First-principles data

Calculations on Ti<sub>2</sub>K<sub>6</sub>O<sub>7</sub> (No. 14) with HSE yield a high-frequency relative permittivity of 2.55, a wavenumber of the lowest optical phonon at the Γ point of 9 cm⁻¹ and a highest Γ-point phonon frequency including LO–TO splitting of 848 cm⁻¹.
Calculations on Sc2Ti2O7 (Fd-3m) with r²SCAN yield a high-frequency relative permittivity of 5.88, a wavenumber of the lowest optical phonon at the Γ point of -121 cm⁻¹ and a highest Γ-point phonon frequency including LO–TO splitting of 837 cm⁻¹.